Computed values

compound & space group & case & method & remark & result \\
\hline
Hg$_{2}$NiTeO$_{6}$ & No. 148 & - & N12-SX & not the ground state & calculated widest band gap in the vicinity of the Fermi level 1.803 eV; calculated energy gap between occupied and unoccupied states 1.803 eV; max. atomic spin moment m$_{s}$ 1.739 Bohr magnetons \\
ordered Sn$_{0.5}$Ge$_{0.5}$Bi$_{2}$Te$_{4}$ & - & substitutional Pb on the Bi site (PbBi) (site 2 of 2) in a sheet, sublattice concentration 1/8 & optB88-vdW & - & work function 5.26 eV \\
CoNiCu3 & I4mm & - & hybrid DFT (HSE06) & - & calculated VBM–CBM gap 0.00 eV \\
CrIrNi & No. 11 & - & hybrid DFT (HSE06) & - & calculated VBM–CBM gap 0.00 eV \\
Mg$_{4}$AuCu & No. 97 & substitutional Ag on the Cu site (AgCu), sublattice concentration 1/4 & PET-OMat-S (machine-learned potential) & - & energy of substitution -0.11 eV \\
HfTi$_{2}$Te$_{6}$ & - & substitutional vanadium on the Ti site in a sheet, sublattice concentration 1/8 & r2SCAN+rVV10 & doubtful: it includes the strain energy of another functional's geometry & energy of substitution 1.05 eV \\
TiSi$_{2}$C$_{3}$ & No. 156 & neutral antisite Si on the C sublattice (SiC) (next to 4 Si), 54-atom supercell, elemental reference states & DFT (LDA) & doubtful: it includes the strain energy of another functional's geometry & E$_{form}$ 2.00 eV \\
CaZnIn & No. 157 & neutral vacant Zn site (VZn), 27 atoms/cell & DFT-PBEsol & - & DOS within ~0.4 eV of E$_{F}$ 0.528 states/eV per atom \\
TiSn$_{2}$S$_{6}$ & No. 148 & - & HSE06+D3 & - & calculated minimum direct band gap 1.405 eV \\
SrCuGe & P213 & - & mTASK & doubtful: the average over energy may be far from the value at the Fermi level itself, and can even change the other way & DOS within ~0.4 eV of E$_{F}$ 0.408 states/eV per atom \\
Ga$_{2}$Sn$_{2}$Bi & No. 139 & - & WC & - & DOS within ~0.2 eV of E$_{F}$ 0.553 states/eV per atom \\
Sr$_{2}$NiCuP$_{2}$(11-20) & No. 187 & slab thickness = 4.0 Å & AM05 & doubtful: it includes the strain energy of another functional's geometry & surface energy 1.11 J/m2 \\
In$_{4}$GaAs$_{2}$N$_{3}$ & No. 12 & - & DFT (r2SCAN) & doubtful: the cell and its end members may not have kept one structure & formation energy referenced to the I4/m phases of In$_{4}$GaN$_{5}$ and In$_{4}$GaAs$_{5}$ 224.1 meV/atom \\
TaFeGe(11-20) & No. 186 & slab thickness = 8.1 Å & HSEsol & - & calculated VBM–CBM gap 0.00 eV \\
strontium dithionate & No. 146 & two-dimensional (2D) nanosheet, layer count 1 & rVV10 & - & formation energy from the elements -1.77 eV per atom \\
Cu$_{3}$AsS$_{4}$ & No. 215 & substitutional Pb on the Cu site (PbCu), sublattice concentration 1/12 & SevenNet-l3i5 (machine-learned potential) & - & energy of substitution 0.27 eV \\
ordered ZnSe$_{0.5}$Te$_{0.5}$(010) & No. 8 & slab thickness = 6.2 Å & DFT-PBEsol & - & valence band maximum below the vacuum level 5.42 eV \\
Nb$_{4}$N$_{5}$ & No. 87 & substitutional Hf on the Nb site (HfNb), 6.25% Hf doping & hybrid DFT (HSE06) & - & DOS within ~0.4 eV of E$_{F}$ 0.154 states/eV per atom \\
Pt$_{8}$Au & No. 139 & - & AM05 & - & DOS within ~0.4 eV of E$_{F}$ 1.500 states/eV per atom \\
Hg2 Mg1 S1 Se1 Te1 & Cm & - & MACE-MPA-0 (machine-learned potential) & - & formation energy from the elements -0.51 eV per atom \\
MgPb$_{2}$S$_{3}$(001) & No. 71 & slab thickness = 12.2 Å & MACE-MPA-0 (machine-learned potential) & - & surface energy 0.20 J/m2 \\
Hf$_{2}$Ti$_{2}$P$_{5}$ & No. 12 & - & TPSS & - & optical reflectance for 589 nm light 47.35 %; real refractive index (589 nm) 3.272; extinction coefficient k at 589 nm 2.571; real refractive index (193 nm) 1.587; extinction coefficient k at 193 nm 2.181 \\
ordered BaMgAuSi$_{1.5}$Ge$_{0.5}$ & No. 5 & - & OFR2 & - & DOS within ~0.4 eV of E$_{F}$ 0.291 states/eV per atom \\
AuGa$_{2}$Se$_{4}$ & No. 111 & neutral vacant Se site (VSe), 28-atom supercell, elemental reference states & DFT (r2SCAN) & - & E$_{form}$ 1.24 eV \\
KTlS$_{3}$ & No. 9 & substitutional Te on the S site (TeS) (next to 2 S), sublattice concentration 1/18 & DFT (LDA) & doubtful: it includes the strain energy of another functional's geometry & energy of substitution 0.22 eV \\
Lu$_{2}$GeSiO$_{7}$ & No. 8 & neutral vacant Lu site (VLu), 33-atom supercell, elemental reference states & DFT (r2SCAN) & doubtful & E$_{form}$ 15.44 eV \\
scandium oxyiodide & - & substitutional S on the O site (SO) (site 2 of 2) in a sheet, sublattice concentration 1/8 & DFT (r2SCAN) & doubtful & electron affinity 3.88 eV \\
CsAlSe$_{2}$(110) & No. 40 & slab thickness = 11.0 Å & hybrid DFT (HSE06) & - & surface energy 0.40 J/m2 \\
La$_{3}$Pt$_{2}$NiSn$_{3}$(10-10) & No. 189 & slab thickness = 19.7 Å & HSEsol & - & calculated VBM–CBM gap 0.00 eV \\
CdGaAsS(11-20) & No. 160 & slab thickness = 4.0 Å & DFT (r2SCAN) & - & surface energy 0.45 J/m2 \\
IrCo$_{2}$Cu$_{2}$Al$_{5}$(010) & No. 12 & slab thickness = 8.0 Å & BLYP & doubtful: it includes the strain energy of another functional's geometry & surface energy 1.31 J/m2 \\
Mg$_{3}$Ir$_{2}$PtIn$_{3}$(10-10) & No. 189 & slab thickness = 13.2 Å & vdW-DF-C09 & - & calculated VBM–CBM gap 0.00 eV \\